## GaInP₂ (P4̄m2)
r²SCAN results
B0: 78 GPa

## Ni₅CuFe₂ (Pmmm), (001) in-plane biaxial strain of +0.5%
PBE results
longest Cu–neighbour distance in the first coordination sphere: 2.561 angstrom
εzz (z normal to the (001) plane): -0.605 %

## Sn₃In (Fm3̄m)
r²SCAN results
atomic volume: 27.1 Å3/atom

## Co₃TaHf₆C₈ (P6/mmm)
PBE results
length of lattice vector a: 8.195 angstrom
unit cell dimension c: 3.383 angstrom

## Sr2NiTeO6 (I4/m)
PBEsol results
remark: not the ground state
largest single-site spin moment (m_max): 1.523 Bohr magnetons

## ScCu2AlO4 (P-3m1)
LDA results
remark: without LO-TO splitting
highest Γ-point phonon frequency: 792 cm⁻¹

## 2H-SiGe
optB88-vdW results
VRH shear modulus G: 55.61 GPa
VRH-averaged elastic modulus E: 132.3 GPa
total energy with respect to the Cm structure: 36.35 meV atom⁻¹
ν_VRH: 0.190
Vickers hardness (empirical model): 8.397 GPa

## SnNiCuAu (Pmn2₁)
PBE results
density of states N(E) averaged over approximately EF ± 0.2 eV: 0.457 states/eV per atom